Calculated properties

formula, space group, functional, remark, result
Ti4C2SnP, P-6m2, PBEsol, without LO-TO splitting, highest Γ-point phonon frequency 611 cm⁻¹
Pt5Mg, P4/mmm, EAM (force field), -, lowest optical phonon frequency at Γ (imaginary shown as negative) 38.75 cm⁻¹